Simulation summary

r²SCAN with HSE06 band edges predicts that In on Ge's site in GeSi3 [P-4m2] (an ordered alloy, with the pure elements as reservoirs) (remark: not checked against measurements) has a formation energy for EF in the middle of the band gap of 1.27 eV and a preferred defect charge q with the electron chemical potential at mid-gap of -1 e. rev-vdW-DF2 with HSE06 band edges predicts that Sn_{P} in zinc-blende InP (with the pure elements as reservoirs) (remark: not checked against measurements) has a formation energy for EF in the middle of the band gap of 1.91 eV and a preferred defect charge q with the electron chemical potential at mid-gap of -1 e. r²SCAN with HSE06 band edges predicts that Co on Cd's site in zinc-blende CdS [F-43m] (with the pure elements as reservoirs) (remark: not checked against measurements) has a formation energy for EF in the middle of the band gap of 0.81 eV and a preferred defect charge q with the electron chemical potential at mid-gap of 0.00 e. rev-vdW-DF2 with HSE06 band edges predicts that Zr_{Ge} in rutile GeO₂ [P4₂/mnm] (with the pure elements as reservoirs) (remark: not checked against measurements) has a formation energy for EF in the middle of the band gap of -3.80 eV and a preferred defect charge q with the electron chemical potential at mid-gap of 0.00 e. DFT-HSE06 gives Sn_{C} in cubic diamond (C) (with the pure elements as reservoirs) (remark: not checked against measurements) a formation energy for EF in the middle of the band gap of 13.91 eV, a preferred defect charge q with the electron chemical potential at mid-gap of 0.00 e and an E_f(q = 0, EF = E_VBM) of 13.91 eV. rev-vdW-DF2 with HSE06 band edges gives P_{Se} in α-As₂Se₃ (on the 4e site with 2 As neighbours at a mean 2.41 Å, with the pure elements as reservoirs) (remark: not checked against measurements) a formation energy for EF in the middle of the band gap of 1.16 eV and a preferred defect charge q with the electron chemical potential at mid-gap of -1 e. r²SCAN with HSE06 band edges predicts that S_{O} in baddeleyite (ZrO₂) (on the 4e site with 3 Zr + 1 O neighbours at a mean 2.21 Å, with the pure elements as reservoirs) (remark: not checked against measurements) has a formation energy for EF in the middle of the band gap of 4.92 eV and a preferred defect charge q with the electron chemical potential at mid-gap of 0.00 e. r²SCAN with HSE06 band edges gives Ru_{B} in Al₇BN₈ [Cm] (an ordered alloy, with the pure elements as reservoirs) (remark: not converged with the cell's size; not checked against measurements) a formation energy for EF in the middle of the band gap of 3.53 eV and a preferred defect charge q with the electron chemical potential at mid-gap of 0.00 e. r²SCAN+rVV10 with HSE06 band edges gives F on Te's site in trigonal Te [P3121] (with the pure elements as reservoirs) (remark: an unsure finite-size correction; not checked against measurements) a formation energy for EF in the middle of the band gap of -1.61 eV and a preferred defect charge q with the electron chemical potential at mid-gap of -1 e. rev-vdW-DF2 with HSE06 band edges predicts that interstitial Ti in 2H-WSe2 [P63/mmc] (with the pure elements as reservoirs) (remark: a lower state may be missing; not checked against measurements) has a formation energy for EF in the middle of the band gap of 2.25 eV and a preferred defect charge q with the electron chemical potential at mid-gap of 2 e. r²SCAN+rVV10 with HSE06 band edges gives interstitial Ta in h-BN [P63/mmc] (with the pure elements as reservoirs) (remark: a lower state may be missing; not checked against measurements) a formation energy for EF in the middle of the band gap of 5.66 eV and a preferred defect charge q with the electron chemical potential at mid-gap of 1 e. rev-vdW-DF2 with HSE06 band edges predicts that Te_{Sb} in zinc-blende InSb (with the pure elements as reservoirs) (remark: an unsure finite-size correction; not checked against measurements) has a formation energy for EF in the middle of the band gap of -0.49 eV and a preferred defect charge q with the electron chemical potential at mid-gap of 1 e. r²SCAN with HSE06 band edges gives Crᵢ in B-Ta₂O₅ (with the pure elements as reservoirs) (remark: a lower state may be missing; not checked against measurements) a formation energy for EF in the middle of the band gap of -3.64 eV and a preferred defect charge q with the electron chemical potential at mid-gap of 3 e. r²SCAN with HSE06 band edges gives Be_{Ga} in zinc-blende GaAs (with the pure elements as reservoirs) (remark: not checked against measurements) a formation energy for EF in the middle of the band gap of 0.32 eV and a preferred defect charge q with the electron chemical potential at mid-gap of -1 e. r²SCAN with HSE06 band edges gives F on N's site in YAl3N4 [Cm] (an ordered alloy, on the 2a site with 4 Al neighbours at a mean 2.02 Å, with the pure elements as reservoirs) (remark: not checked against measurements) a formation energy for EF in the middle of the band gap of -2.90 eV and a preferred defect charge q with the electron chemical potential at mid-gap of 2 e. DFT-HSE06 gives As-site Br in indium monoarsenide (InAs) (chemical potentials referenced to the elemental phases) (remark: not checked against measurements) a formation energy for EF in the middle of the band gap of -0.44 eV, a preferred defect charge q with the electron chemical potential at mid-gap of 2 e and an E_f(q = +2, EF = E_VBM) of -0.87 eV. DFT-HSE06 gives P on S's site in 3R-MoS2 [R3m] (on the 3a site with 3 Mo neighbours at a mean 2.40 Å, with the pure elements as reservoirs) (remark: not checked against measurements) a formation energy for EF in the middle of the band gap of 1.12 eV, a preferred defect charge q with the electron chemical potential at mid-gap of -1 e, an E_f(q = 0, EF = E_VBM) of 1.69 eV and an E_f(q = -1, EF = E_VBM) of 1.79 eV. r²SCAN with HSE06 band edges predicts that Ge on Li's site in ferroelectric LiNbO3 [R3c] (with the pure elements as reservoirs) (remark: not checked against measurements) has a formation energy for EF in the middle of the band gap of -0.01 eV and a preferred defect charge q with the electron chemical potential at mid-gap of 3 e. rev-vdW-DF2 with HSE06 band edges predicts that interstitial F in zinc-blende GaP [F-43m] (with the pure elements as reservoirs) (remark: a lower state may be missing; not checked against measurements) has a formation energy for EF in the middle of the band gap of -2.05 eV and a preferred defect charge q with the electron chemical potential at mid-gap of -1 e. r²SCAN with HSE06 band edges gives Tiᵢ in beta-Si₃N₄ [P6₃/m] (with the pure elements as reservoirs) (remark: a lower state may be missing; not checked against measurements) a formation energy for EF in the middle of the band gap of 2.57 eV and a preferred defect charge q with the electron chemical potential at mid-gap of 1 e. r²SCAN with HSE06 band edges predicts that Gd on Ga's site in beta-Ga2O3 [C2/m] (on the 4i site with 6 O neighbours at a mean 2.00 Å, with the pure elements as reservoirs) (remark: the guest's 4f shell is frozen; not checked against measurements) has a formation energy for EF in the middle of the band gap of -2.93 eV and a preferred defect charge q with the electron chemical potential at mid-gap of 0.00 e. DFT-HSE06 predicts that Alᵢ in ferroelectric LiTaO₃ [R3c] (with the pure elements as reservoirs) (remark: a lower state may be missing; the guest may have taken a host atom's site; not checked against measurements) has a formation energy for EF in the middle of the band gap of -4.78 eV, a preferred defect charge q with the electron chemical potential at mid-gap of 3 e, an E_f(q = +3, EF = E_VBM) of -13.02 eV and an E_f(q = +2, EF = E_VBM) of -7.92 eV. rev-vdW-DF2 with HSE06 band edges predicts that Na_{Ga} in wurtzite GaN (with the pure elements as reservoirs) (remark: not checked against measurements) has a formation energy for EF in the middle of the band gap of 4.28 eV and a preferred defect charge q with the electron chemical potential at mid-gap of -2 e. r²SCAN+rVV10 with HSE06 band edges gives Al_{W} in 2H-WS₂ [P6₃/mmc] (with the pure elements as reservoirs) (remark: a lower state may be missing; not checked against measurements) a formation energy for EF in the middle of the band gap of 2.58 eV and a preferred defect charge q with the electron chemical potential at mid-gap of -1 e. rev-vdW-DF2 with HSE06 band edges gives Ca_{Sr} in Aurivillius-phase SrBi₂Ta₂O₉ [Cmc2₁] (with the pure elements as reservoirs) (remark: not checked against measurements) a formation energy for EF in the middle of the band gap of 0.10 eV and a preferred defect charge q with the electron chemical potential at mid-gap of 0.00 e. r²SCAN with HSE06 band edges predicts that Nᵢ in hexagonal La₂O₃ [P3̄m1] (with the pure elements as reservoirs) (remark: a lower state may be missing; not checked against measurements) has a formation energy for EF in the middle of the band gap of 3.41 eV and a preferred defect charge q with the electron chemical potential at mid-gap of -1 e. r²SCAN with HSE06 band edges predicts that Hᵢ in sinoite (Si₂ON₂) (with the pure elements as reservoirs) (remark: a lower state may be missing; not checked against measurements) has a formation energy for EF in the middle of the band gap of 1.43 eV and a preferred defect charge q with the electron chemical potential at mid-gap of 1 e. r²SCAN with HSE06 band edges gives Ge_{Hf} in hafnium zirconium oxide (HfZrO₄) [Cmmm] (with the pure elements as reservoirs) (remark: not checked against measurements) a formation energy for EF in the middle of the band gap of 6.73 eV and a preferred defect charge q with the electron chemical potential at mid-gap of 0.00 e. r²SCAN with HSE06 band edges gives Ti_{Zn} in zinc-blende ZnSe [F4̄3m] (with the pure elements as reservoirs) (remark: not checked against measurements) a formation energy for EF in the middle of the band gap of -0.12 eV and a preferred defect charge q with the electron chemical potential at mid-gap of 1 e. rev-vdW-DF2 with HSE06 band edges predicts that Taᵢ in scandium aluminum nitride (ScAl₇N₈) [Cm] (an ordered alloy, with the pure elements as reservoirs) (remark: a lower state may be missing; an unsure finite-size correction; not checked against measurements) has a formation energy for EF in the middle of the band gap of 7.70 eV and a preferred defect charge q with the electron chemical potential at mid-gap of 3 e. r²SCAN with HSE06 band edges predicts that Niᵢ in C40 MoSi₂ (with the pure elements as reservoirs) (remark: an unsure finite-size correction; a lower state may be missing; not checked against measurements) has a formation energy for EF in the middle of the band gap of 1.88 eV and a preferred defect charge q with the electron chemical potential at mid-gap of 0.00 e. r²SCAN+rVV10 with HSE06 band edges predicts that O_{As} in indium aluminum arsenide (In₃AlAs₄) [P4̄3m] (an ordered alloy, with the pure elements as reservoirs) (remark: not checked against measurements) has a formation energy for EF in the middle of the band gap of -1.25 eV and a preferred defect charge q with the electron chemical potential at mid-gap of 1 e.